Simulation summary

transition state in the aqueous oxidation of the Ge-Ge bond of GeH(GeH3)2-GeH3 (a cluster model of germanium) by peracetic acid, 3 further explicit waters, etchant at 1 mol/L, one-step oxidation; at this point: 2 Ge-O bonds form, Ge-Ge breaks, O-O breaks and H transfer
functional: ωB97M-V/SMD//B3LYP-D4
remark: probably too high, as this functional overestimates saddles with a long O-O bond
Ge-Ge Wiberg bond order (bond to the leaving group): 0.73
intrinsic atomic orbital charge on the central Ge: 0.11 e
intrinsic atomic orbital charge on the leaving Ge: 0.37 e
Ge-O Wiberg bond order (forming bond): 0.22